Calculated properties

According to r²SCAN, Al6VCrMn8 in I4/mmm (remark: doubtful) has a volume of 14 Å³ per atom.